{"compound": "Ba-Ti-Ir-Ga compound BaTiIrGa", "space_group": "F-43m", "method": "SCAN", "volume [Å³ per atom]": 19.3}
{"compound": "Al3SbO7", "space_group": "R3m", "system": "keeping the Al3PO7 lattice", "method": "PBEsol+D3(BJ)", "mean electron mass [electron masses]": 0.48}
{"compound": "Sc4SiTe3", "space_group": "Pm-3m", "method": "MACE-MPA-0 (machine-learned potential)", "lowest optical phonon at the zone centre (negative if imaginary) [cm⁻¹]": 28.47}
{"compound": "Ti3MoSi4 (titanium molybdenum silicide)", "space_group": "Pmmm", "system": "(001) biaxial strain, ε = -3%", "method": "PET-MAD-S 1.6 (machine-learned potential)", "energy relative to the unstrained cell [meV/atom]": 15.19, "mean in-plane stress, positive in tension [GPa]": -5.676}
{"compound": "CdSb2O6", "space_group": "P-31m", "method": "MACE-MPA-0 (machine-learned potential)", "energy of formation [eV per atom]": -1.56}
{"compound": "Zr5BSn3", "space_group": "P63/mcm", "system": "+1% uniaxial deformation along [1-100]", "method": "PET-OMat-S (machine-learned potential)", "energy relative to the unstrained cell [meV/atom]": 1.145, "uniaxial stress, positive in tension [GPa]": 1.798}
{"compound": "ordered Mg0.75Zn0.125Cd0.125Pd", "space_group": "Cmmm", "method": "LDA", "computed band gap [eV]": 0.00}
{"compound": "Rb2SiH6", "space_group": "Fm-3m", "method": "PBEsol", "energy of formation [eV per atom]": -0.22}